First-principles data

Heusler Pd2HfAl in Fm-3m; LAK; formation energy per atom: -0.71 eV atom⁻¹
Li3BO3 in P2_1/c; PBE+D3; formation energy per atom: -2.34 eV atom⁻¹
spinel ZnCr2S4; rVV10; formation energy per atom: -0.81 eV atom⁻¹
K4Si23 clathrate; rVV10; formation energy per atom: -0.01 eV atom⁻¹